First-principles data

Ta(110) on top of Ca2Ga2O5(110) by r2SCAN+rVV10 with HSE06 band edges (remark: this method failed a lab check: a barrier's change between two metals on one substrate) → electron barrier 0.377 eV, hole barrier 3.63 eV
TiN(001) on ZrSiO4(100) (zircon structure) by r2SCAN+rVV10 with HSE06 band edges → electron barrier 1.18 eV